reaction cymene* → cyclo[C(C(CH3)2)CHCHC(CH3)CHCH]* + H* on Ru(10-11), cymene: p-cymene
functional: harmonic transition-state theory on rev-vdW-DF2
remark: this method missed its lab check on barriers
decadic logarithm of the forward rate coefficient in s⁻¹ at 200 °C: 12.6
decadic logarithm of the forward rate coefficient in s⁻¹ at 300 °C: 12.6
decadic logarithm of the forward rate coefficient in s⁻¹ at 400 °C: 12.6
log10 of the reverse rate coefficient in s⁻¹ per surface site at 300 °C, for unit coverages of the reacting species: 7.0
log10 of the fraction of gas-phase collisions with the surface that lead to reaction at 300 °C: 0.0

surface step SiI(ads) → I(ads) + Si(ads) on NiSi2(111) with Si termination
functional: harmonic transition-state theory on optB88-vdW//rev-vdW-DF2
remark: the same calculation in rev-vdW-DF2 missed its lab check on barriers; the saddle is mainly another motion than the bond's breaking
decadic logarithm of the forward rate coefficient in s⁻¹ at 200 °C: 9.2
decadic logarithm of the forward rate coefficient in s⁻¹ at 300 °C: 9.8
decadic logarithm of the forward rate coefficient in s⁻¹ at 400 °C: 10.2
log10 of the reverse rate coefficient in s⁻¹ per surface site at 300 °C, for unit coverages of the reacting species: 6.0

the reaction CH3O* → HCHO* + H* on W(110)
functional: harmonic transition-state theory on RPBE//rev-vdW-DF2
decadic logarithm of the forward rate coefficient in s⁻¹ at 200 °C: 4.5
decadic logarithm of the forward rate coefficient in s⁻¹ at 300 °C: 5.9
decadic logarithm of the forward rate coefficient in s⁻¹ at 400 °C: 6.9
log10 of the reverse rate coefficient in s⁻¹ per surface site at 300 °C, for unit coverages of the reacting species: 2.4

the reaction Hf(NH3)Cl4* → Hf(HCl)(NH2)Cl3* on Hf/N-terminated HfN(100)
functional: harmonic transition-state theory on optB88-vdW//rev-vdW-DF2
remark: the same calculation in rev-vdW-DF2 missed its lab check on barriers; the program warned about an electronic state
decadic logarithm of the forward rate coefficient in s⁻¹ at 200 °C: -3.6
decadic logarithm of the forward rate coefficient in s⁻¹ at 300 °C: -0.8
decadic logarithm of the forward rate coefficient in s⁻¹ at 400 °C: 1.2
log10 k_b(300 °C) in s⁻¹, backward reaction: 11.4

the reaction cyclo[CCCH2CH2CCH(O)CH2CH2]* → cyclo[CCCH2CH2CH(O)CCHCH2]* + H* on Ir(211)
functional: harmonic transition-state theory on rev-vdW-DF2
remark: this method missed its lab check on barriers
decadic logarithm of the forward rate coefficient in s⁻¹ at 200 °C: 9.0
decadic logarithm of the forward rate coefficient in s⁻¹ at 300 °C: 9.8
decadic logarithm of the forward rate coefficient in s⁻¹ at 400 °C: 10.3
log10 of the reverse rate coefficient in s⁻¹ per surface site at 300 °C, for unit coverages of the reacting species: 3.5

dissociation of MoO(NH)(OH)Cl* into MoO(OH)Cl* and NH* on Mo/N-terminated β-Mo2N(001)
functional: harmonic transition-state theory on r2SCAN+rVV10//rev-vdW-DF2
remark: the same calculation in rev-vdW-DF2 missed its lab check on barriers
decadic logarithm of the forward rate coefficient in s⁻¹ at 200 °C: -2.7
decadic logarithm of the forward rate coefficient in s⁻¹ at 300 °C: 0.0
decadic logarithm of the forward rate coefficient in s⁻¹ at 400 °C: 2.0
log10 of the reverse rate coefficient in s⁻¹ per surface site at 300 °C, for unit coverages of the reacting species: 2.3

cyclo[CH2CH2CH2CH2CH2]* -> cyclo[CH2CH2CH2CH2CH]* + H* on Si-terminated Mo3Si(110)
functional: harmonic transition-state theory on optB88-vdW//rev-vdW-DF2
remark: the same calculation in rev-vdW-DF2 missed its lab check on barriers; the barrier may be too low, as DFT didn't follow the whole path
decadic logarithm of the forward rate coefficient in s⁻¹ at 200 °C: 0.6
decadic logarithm of the forward rate coefficient in s⁻¹ at 300 °C: 2.5
decadic logarithm of the forward rate coefficient in s⁻¹ at 400 °C: 3.8
log10 of the reverse rate coefficient in s⁻¹ per surface site at 300 °C, for unit coverages of the reacting species: 5.1
log10 of the fraction of gas-phase collisions with the surface that lead to reaction at 300 °C: -8.8

the reaction Al(CH3CH(CH2)CH3)(CH3)* → Al(CH3)* + CH3CH(CH2)CH3* on Al-terminated Al3Ta(110)
functional: harmonic transition-state theory on optB88-vdW//rev-vdW-DF2
remark: the same calculation in rev-vdW-DF2 missed its lab check on barriers; no saddle was found on the path
decadic logarithm of the forward rate coefficient in s⁻¹ at 200 °C: 12.0
decadic logarithm of the forward rate coefficient in s⁻¹ at 300 °C: 12.5
decadic logarithm of the forward rate coefficient in s⁻¹ at 400 °C: 12.9
log10 of the reverse rate coefficient in s⁻¹ per surface site at 300 °C, for unit coverages of the reacting species: 13.1

reaction RhCp(CO)2* → Rh(CO)2* + (Cp)* on Rh(111) precovered with 1.9 (Cp) per nm², surface cell area 1.57 nm²
functional: harmonic transition-state theory on RPBE//rev-vdW-DF2
remark: DFT didn't follow the whole path; may be too fast, as any rise to the separated fragments isn't counted
decadic logarithm of the forward rate coefficient in s⁻¹ at 200 °C: -7.1
decadic logarithm of the forward rate coefficient in s⁻¹ at 300 °C: -3.8
decadic logarithm of the forward rate coefficient in s⁻¹ at 400 °C: -1.5
decadic logarithm of the reactive sticking coefficient at 300 °C in the absence of blocking by the layer: -14.2

reaction AlH(N(CH3)2)2* → Al(N(CH3)2)2* + H* on Al/Rh-terminated RhAl(110)
functional: harmonic transition-state theory on optB88-vdW//rev-vdW-DF2
remark: the same calculation in rev-vdW-DF2 missed its lab check on barriers
decadic logarithm of the forward rate coefficient in s⁻¹ at 200 °C: 12.4
decadic logarithm of the forward rate coefficient in s⁻¹ at 300 °C: 12.8
decadic logarithm of the forward rate coefficient in s⁻¹ at 400 °C: 13.0
log10 of the reverse rate coefficient in s⁻¹ per surface site at 300 °C, for unit coverages of the reacting species: 13.1
log10 of the fraction of gas-phase collisions with the surface that lead to reaction at 300 °C: 0.0

the reaction SiI2N(CH3)2* → SiIN(CH3)2* + I* on Si-terminated tetragonal WSi2(112)
functional: harmonic transition-state theory on rev-vdW-DF2
remark: this method missed its lab check on barriers
decadic logarithm of the forward rate coefficient in s⁻¹ at 200 °C: 12.0
decadic logarithm of the forward rate coefficient in s⁻¹ at 300 °C: 12.1
decadic logarithm of the forward rate coefficient in s⁻¹ at 400 °C: 12.1
log10 of the reverse rate coefficient in s⁻¹ per surface site at 300 °C, for unit coverages of the reacting species: 9.5

CH3NCH(ads) → CH3NC(ads) + H(ads) on the Cu(111) surface
functional: harmonic transition-state theory on optB88-vdW//rev-vdW-DF2
remark: the same calculation in rev-vdW-DF2 missed its lab check on barriers
decadic logarithm of the forward rate coefficient in s⁻¹ at 200 °C: 4.8
decadic logarithm of the forward rate coefficient in s⁻¹ at 300 °C: 6.4
decadic logarithm of the forward rate coefficient in s⁻¹ at 400 °C: 7.5
log10 of the reverse rate coefficient in s⁻¹ per surface site at 300 °C, for unit coverages of the reacting species: 5.3

the reaction CH2NH* → CH2* + NH* on Si-terminated C54-TiSi2(111)
functional: harmonic transition-state theory on r2SCAN+rVV10//rev-vdW-DF2
remark: the same calculation in rev-vdW-DF2 missed its lab check on barriers
decadic logarithm of the forward rate coefficient in s⁻¹ at 200 °C: 0.2
decadic logarithm of the forward rate coefficient in s⁻¹ at 300 °C: 2.6
decadic logarithm of the forward rate coefficient in s⁻¹ at 400 °C: 4.2
log10 of the reverse rate coefficient in s⁻¹ per surface site at 300 °C, for unit coverages of the reacting species: 0.0
log10 of the fraction of gas-phase collisions with the surface that lead to reaction at 300 °C: 0.0

reaction Ni(iPr-dad)2* → Ni(CH3CH(CH3)NCHCHNC(CH3)CH3)(iPr-dad)* + H* on Ni/Si-terminated NiSi(111), iPr-dad: 1,4-diisopropyl-1,4-diazabutadiene
functional: harmonic transition-state theory on r2SCAN+rVV10//rev-vdW-DF2
remark: the same calculation in rev-vdW-DF2 missed its lab check on barriers
decadic logarithm of the forward rate coefficient in s⁻¹ at 200 °C: 12.6
decadic logarithm of the forward rate coefficient in s⁻¹ at 300 °C: 12.7
decadic logarithm of the forward rate coefficient in s⁻¹ at 400 °C: 12.9
log10 of the reverse rate coefficient in s⁻¹ per surface site at 300 °C, for unit coverages of the reacting species: -14.3
log10 of the fraction of gas-phase collisions with the surface that lead to reaction at 300 °C: 0.0

MoO2Br2(ads) → MoOBr2(ads) + O(ads) on the Mo(111) surface
functional: harmonic transition-state theory on rev-vdW-DF2
remark: this method missed its lab check on barriers; it probably has a faster way to split
decadic logarithm of the forward rate coefficient in s⁻¹ at 200 °C: 5.0
decadic logarithm of the forward rate coefficient in s⁻¹ at 300 °C: 6.4
decadic logarithm of the forward rate coefficient in s⁻¹ at 400 °C: 7.4
log10 of the reverse rate coefficient in s⁻¹ per surface site at 300 °C, for unit coverages of the reacting species: 6.4
log10 of the fraction of gas-phase collisions with the surface that lead to reaction at 300 °C: 0.0

splitting of Mo(CO)4* into Mo(CO)3* and CO* on the tetragonal MoSi2(112) surface with silicon as the outermost layer
functional: harmonic transition-state theory on rev-vdW-DF2
remark: this method missed its lab check on barriers
decadic logarithm of the forward rate coefficient in s⁻¹ at 200 °C: 3.1
decadic logarithm of the forward rate coefficient in s⁻¹ at 300 °C: 5.0
decadic logarithm of the forward rate coefficient in s⁻¹ at 400 °C: 6.3
log10 of the reverse rate coefficient in s⁻¹ per surface site at 300 °C, for unit coverages of the reacting species: 1.7

the reaction ScI2* → ScI* + I* on Al/Sc-terminated Al3Sc(111)
functional: harmonic transition-state theory on r2SCAN+rVV10//rev-vdW-DF2
remark: the same calculation in rev-vdW-DF2 missed its lab check on barriers
decadic logarithm of the forward rate coefficient in s⁻¹ at 200 °C: 2.8
decadic logarithm of the forward rate coefficient in s⁻¹ at 300 °C: 4.5
decadic logarithm of the forward rate coefficient in s⁻¹ at 400 °C: 5.7
log10 of the reverse rate coefficient in s⁻¹ per surface site at 300 °C, for unit coverages of the reacting species: 11.6

cyclo[CH2CH2CH2CH2CH2]* -> cyclo[CH2CH2CH2CH2CH]* + H* on Al-terminated Al3Ti(110)
functional: harmonic transition-state theory on rev-vdW-DF2
remark: this method missed its lab check on barriers
decadic logarithm of the forward rate coefficient in s⁻¹ at 200 °C: -2.4
decadic logarithm of the forward rate coefficient in s⁻¹ at 300 °C: 0.1
decadic logarithm of the forward rate coefficient in s⁻¹ at 400 °C: 1.9
log10 of the reverse rate coefficient in s⁻¹ per surface site at 300 °C, for unit coverages of the reacting species: 4.8
log10 of the fraction of gas-phase collisions with the surface that lead to reaction at 300 °C: -12.4

AlH2(ads) → AlH(ads) + H(ads) on the Pt(111) surface
functional: harmonic transition-state theory on optB88-vdW//rev-vdW-DF2
remark: the same calculation in rev-vdW-DF2 missed its lab check on barriers; a bond is so stretched that an adsorbate may be little more than its pieces
decadic logarithm of the forward rate coefficient in s⁻¹ at 200 °C: 12.7
decadic logarithm of the forward rate coefficient in s⁻¹ at 300 °C: 12.7
decadic logarithm of the forward rate coefficient in s⁻¹ at 400 °C: 12.8

reaction Co(acac)* + H* → Co* + Hacac* on Al/Co-terminated CoAl(110), Hacac: acetylacetone (enol), acac: acetylacetonate
functional: harmonic transition-state theory on rev-vdW-DF2
remark: this method missed its lab check on barriers; the program warned about an electronic state; only an estimate, as no saddle converged
log₁₀(k_1/s⁻¹), forward step, per site with θ = 1 for each adsorbed reactant, T = 200 °C: -12.2
log₁₀(k_1/s⁻¹), forward step, per site with θ = 1 for each adsorbed reactant, T = 300 °C: -7.6
log₁₀(k_1/s⁻¹), forward step, per site with θ = 1 for each adsorbed reactant, T = 400 °C: -4.3
log10 of the reverse rate coefficient in s⁻¹ per surface site at 300 °C, for unit coverages of the reacting species: 3.3

I transfer from adsorbed cyclo[CH(SiI)CHCHCHCH] to the Si-terminated PtSi(011) surface (indexed with b < a < c) to form adsorbed cyclo[CH(Si)CHCHCHCH]
functional: harmonic transition-state theory on RPBE//rev-vdW-DF2
remark: the saddle has no imaginary mode on a rigid slab
decadic logarithm of the forward rate coefficient in s⁻¹ at 200 °C: 7.8
decadic logarithm of the forward rate coefficient in s⁻¹ at 300 °C: 8.6
decadic logarithm of the forward rate coefficient in s⁻¹ at 400 °C: 9.2
log10 of the reverse rate coefficient in s⁻¹ per surface site at 300 °C, for unit coverages of the reacting species: 5.3

surface dissociation step Si2H6(ad) → 2 SiH3(ad) on CoSi(100), Co/Si termination
functional: harmonic transition-state theory on optB88-vdW//rev-vdW-DF2
remark: the same calculation in rev-vdW-DF2 missed its lab check on barriers; it probably has a faster way to split
decadic logarithm of the forward rate coefficient in s⁻¹ at 200 °C: 7.0
decadic logarithm of the forward rate coefficient in s⁻¹ at 300 °C: 7.9
decadic logarithm of the forward rate coefficient in s⁻¹ at 400 °C: 8.5
log10 of the reverse rate coefficient in s⁻¹ per surface site at 300 °C, for unit coverages of the reacting species: 7.4
log10 of the fraction of gas-phase collisions with the surface that lead to reaction at 300 °C: 0.0

Ta(NH)I4* → TaNI4* + H* on the N-terminated ε-TaN(10-11) surface
functional: harmonic transition-state theory on r2SCAN+rVV10//rev-vdW-DF2
remark: the same calculation in rev-vdW-DF2 missed its lab check on barriers; only an estimate, as no saddle converged; further bonds break past the saddle
decadic logarithm of the forward rate coefficient in s⁻¹ at 200 °C: 6.0
decadic logarithm of the forward rate coefficient in s⁻¹ at 300 °C: 7.3
decadic logarithm of the forward rate coefficient in s⁻¹ at 400 °C: 8.2
log10 of the reverse rate coefficient in s⁻¹ per surface site at 300 °C, for unit coverages of the reacting species: -1.6

surface decomposition of CHCC* to CCC* + H* on the Si termination of NbSi2(10-12)
functional: harmonic transition-state theory on rev-vdW-DF2
remark: this method missed its lab check on barriers; the surface itself rearranges
decadic logarithm of the forward rate coefficient in s⁻¹ at 200 °C: 2.2
decadic logarithm of the forward rate coefficient in s⁻¹ at 300 °C: 4.0
decadic logarithm of the forward rate coefficient in s⁻¹ at 400 °C: 5.3
log10 of the reverse rate coefficient in s⁻¹ per surface site at 300 °C, for unit coverages of the reacting species: 5.2